First-principles data

We ran MACE-MPA-0 (machine-learned potential) on WMo (space group Cmmm) and found that its volume is 16 Å³ per atom.
When Ge$_{4}$TiSnO$_{8}$ (space group P2/m) is calculated with DFT (PBEsol), the volumetric mass density is 4.957 g/cm³, the mean nearest-neighbour (NN) spacing is 1.977 Å, the a-axis lattice constant is 7.296 Å, the unit cell dimension b is 3.036 Å, the length of lattice vector c is 8.849 Å and the β angle of the conventional unit cell is 90.49 degrees.
We ran DFT (PBE) on ZrNb2N3 (space group Immm) (+2.4% biaxial strain in the (100) plane) and found that its longest N bond length in the first coordination shell is 2.319 Å and its strain along the (100) plane normal is -1.560 %.
When TeMoO$_{6}$ (space group P4/mbm) (at 5 GPa) is calculated with DFT (PBEsol) (remark: doubtful), the electron effective mass m* is 0.16 m_0.
When Lu2ScAlO6 (space group I4/m) (at 8 GPa) is calculated with DFT (r2SCAN), the volume is 11 Å³ per atom.
We ran GW (G0W0@PBE) on In$_{3}$P$_{2}$As (space group P3m1) (-0.75% biaxial strain in the (0001) plane) and found that its calculated lowest direct bandgap is 0.856 eV.
We ran DFT (PBEsol) on CdPbO3 (space group R32) and found that its volume is 14 Å³ per atom.
We ran DFT (r2SCAN) on Au$_{2}$Cu$_{2}$In$_{3}$Sn (space group Pmm2) and found that its longest Cu bond length in the first coordination shell is 3.063 Å.
When Sc$_{3}$InAlN$_{5}$ (space group R3m) (+2% biaxial strain in the (0001) plane) is calculated with PET-OMat-S+D3(BJ) (machine-learned potential), the strain energy E$_{s}$ is 12.15 meV atom⁻¹ and the mean in-plane stress (negative in compression) is 8.713 GPa.
When LiCaGaAs$_{2}$ (space group P3m1) (-3.6% biaxial strain in the (0001) plane) is calculated with DFT (PBEsol), the softest optical mode frequency at q = 0 (negative if unstable) is 85.21 cm⁻¹.
We ran DFT (r2SCAN) on Cs$_{2}$BiVO$_{4}$ (space group C2) (remark: doubtful) and found that its hole effective mass (harmonic mean over directions) is 3.011 m_0.
When Sc2Ge2Te5 (space group P-3m1) (-3.6% uniaxial strain along [0001]) is calculated with vdW-DF, the calculated lowest direct bandgap is 0.546 eV.